DFT results

SevenNet-0 (machine-learned potential) gives Ti₃Ir₂NiGa₂Al (Amm2) a cell volume per atom of 14.8 A^3/atom.

r2SCAN meta-GGA gives Mn₂Au₅ (C2/m) (spins alternating (010) planes) a D_calc of 15.28 g cm⁻³ and a ⟨d_NN⟩ of 2.821 angstrom.

r2SCAN meta-GGA gives Mg2CuAlTe4 (I-42m) an electron band mass of 0.18 m0.

When MnSb (P63/mmc) is measured, the ordered moment is 3.3 μB (powder, for Mn, 293 K, form factor extrapolated to H = 0, neutron diffraction). DFT (PBEsol) predicts that MnSb (Cmcm) has a density of electronic states g(E) within roughly 0.4 eV on either side of the Fermi level of 0.880 states/eV per atom, a spin polarisation near the Fermi level of -35.94 % and a largest atomic spin magnetic moment of 2.888 μ_B.

optPBE-vdW predicts that C₂H₇ClN₄O₄Te (P1̄) has a cell volume per atom of 11.9 A^3/atom.

DFT (PBEsol) predicts that Sc₂OsNi (P4/mmm) has a K_0 of 144 GPa.

DD-r²SCANH gives CH₄N₂Se (Pmc2₁) a computed minimum direct energy gap of 5.542 eV.

HSE06 hybrid DFT predicts that Pb2Ga2O5 (Immm) (remark: doubtful: it includes the strain energy of another functional's geometry) has a formation energy from the elements of -1.27 eV atom⁻¹.

SCAN gives WRuIr₂O₈ (Cmm2) (+3% uniaxial strain along [100]) a density of electronic states g(E) within roughly 0.4 eV on either side of the Fermi level of 0.438 states/eV per atom.

r²SCAN+D3(BJ) gives VZrPt₂S₈ (P3m1) (at 1 GPa) a net magnetic moment μ of 0.09 μ_B/atom.

DFT (PBEsol) gives NpSe (Fm-3m) a net magnetic moment μ of 2.05 μ_B/atom.

OFR2 predicts that TaNbAu6Zn4 (P4/mmm) has a computed energy band gap of 0.00 eV.

SevenNet-l3i5 (machine-learned potential) gives ZnAl₂SnO₆ (R3) (R3 order with 46% unlike pairs) an E_rel (reference: R3 ordering, 100% unlike pairs) of -22.44 meV/atom.

As measured, unstrained Fe (Im-3m) has a saturation moment per atom of 2.22 μB (from saturation magnetisation). PBEsol+SOC gives bcc iron (+3% biaxial strain in the (110) plane) a net magnetic moment μ of 2.18 μ_B/atom.

DFT (PBEsol) predicts that CdSr₂O₃ (C2/c) (remark: doubtful) has a reciprocal of the direction-averaged inverse hole effective mass of 1.518 m0.

r2SCAN meta-GGA predicts that NbPt2 (Immm) has a density of electronic states g(E) within roughly 0.2 eV on either side of the Fermi level of 0.523 states/eV per atom and an average band velocity magnitude at E_F of 6.428 10⁵ m/s.